First-principles data

With SevenNet-l3i5 (machine-learned potential), we obtain for Cd substituting for Ga (CdGa) (4-fold site) in Ga2Al4N3P3 (No. 8) (1 out of 4) a substitution energy of 0.88 eV.

Calculations on MgYSn2 (No. 139) with PBEsol yield a density of states within about 0.4 eV of the Fermi level of 0.463 states/eV per atom.

Calculations on a (100)-oriented surface of tetragonal CsAgCl2 (7.4-Å-thick slab) with MGGAC yield a computed smallest direct gap of 3.616 eV.

With optB88-vdW, we obtain for Nb5SiAs2 (No. 140) (remark: doubtful: it includes the strain energy of another functional's geometry) a formation energy of -0.52 eV/atom.

Calculations on La2PtCu3Al4 (No. 115) with LDA yield a density of states within about 0.4 eV of the Fermi level of 0.667 states/eV per atom.

With r2SCAN, we obtain for the neutral Bi vacancy (VBi) in Sc5Ni2Bi (No. 140) (vs. pure elements, 32 atoms/cell) a formation energy of 3.01 eV.

With r2SCAN+SOC, we obtain for Zn substituting for Al (ZnAl) (site 1 of 2) in Al4Hf2ZrC6 (No. 166) (1 out of 16) a density of states within about 0.4 eV of the Fermi level of 0.156 states/eV per atom.

With PET-MAD-S 1.6 (machine-learned potential), we obtain for Ge3SeTe2 (No. 156) a lowest optical phonon at the zone centre (negative if imaginary) of 50.63 cm⁻¹.

With PBEsol, we obtain for the (10-10) surface of SrCu3Si2 (P63/mmc) (3.5 Å film) a surface energy of 1.31 J/m2.

Calculations on Zr4Bi2Sb (No. 122) with r2SCAN yield a density of states within about 0.4 eV of the Fermi level of 0.720 states/eV per atom.

With HISS, we obtain for a (100)-oriented surface of Ti5Si (No. 65) (5.9-Å-thick slab) a work function of 3.83 eV.

With rev-vdW-DF2, we obtain for a (110)-oriented surface of MgSc3Ir2 (No. 123) (6.6-Å-thick slab) (remark: doubtful) a density of states within about 0.2 eV of the Fermi level of 0.905 states/eV per atom.

Calculations on a (010)-oriented surface of imiterite Ag2HgS2 (15.7-Å-thick slab) with r2SCAN+SOC yield an electron affinity of 4.60 eV.

Calculations on a (100)-oriented surface of PdNiGeSi (No. 31) (5.0-Å-thick slab) with r2SCAN yield a mean distance to the nearest neighbour of 2.318 Å, a distance between the film's outermost nuclei of 3.368 Å and a shortest distance between two atoms of 2.236 Å.

Calculations on a thin (110)-oriented layer of MgF2 (approximately 10 Å thick, with Br on the outermost F sites) with HISS yield a computed band gap of 2.95 eV.

With AM05, we obtain for a neutral Ti-on-Ta antisite in TiTaCo2 (P4/mmm) (32-atom cell, from the pure elements) (remark: doubtful: it includes the strain energy of another functional's geometry) a formation energy of -0.10 eV.

Calculations on the neutral Ti vacancy (VTi) (site 1 of 2) in Ti4SnBiN2 (No. 187) (32-atom supercell) with r2SCAN yield a density of states within about 0.4 eV of the Fermi level of 0.604 states/eV per atom.

With OFR2, we obtain for neutral Kr in an interstitial position (Kr_i) in ordered TiTaGe0.5Si0.5 (No. 99) (vs. pure elements, 24 atoms/cell) (remark: doubtful: it includes the strain energy of another functional's geometry) a formation energy of 11.44 eV.

With PET-OMat-S (machine-learned potential), we obtain for Au substituting for Co (AuCo) in Zr5CoPb3 (No. 193) (1 out of 4) a substitution energy of -0.38 eV.

Calculations on Cd substituting for Ag (CdAg) (site 3 of 3) in CoAg (No. 164) (4.17% Cd doping) with TASK yield a density of states within about 0.4 eV of the Fermi level of 0.662 states/eV per atom, a spin polarisation near the Fermi level of -62.11 %, a net spin moment of the cell of 45.75 μB and a largest spin moment on one atom of 2.042 μB.

With r2SCAN, we obtain for Co substituting for Zr (CoZr) in c-Zr3N4 (1 out of 12) (remark: doubtful) a net spin moment of the cell of 3 μB and a largest spin moment on one atom of 2.318 μB.

Calculations on a (110)-oriented surface of La5Ag3 (No. 123) (10.6-Å-thick slab) with r2SCAN yield a work function of 2.88 eV.

Calculations on LaRuFeSi2 (I-4m2) with MGGAC yield a density of states within about 0.2 eV of the Fermi level of 0.517 states/eV per atom.

Calculations on a thin (100)-oriented layer of RuRh8 (roughly 8 Å in thickness, a {110} face of the cubic parent, outermost rhodium substituted with nickel) with PBEsol yield a mean distance to the nearest neighbour of 2.469 Å, a height between the outermost atoms of 6.201 Å and a distance from a replaced site to the nearest atom of the rest of the film of 2.425 Å.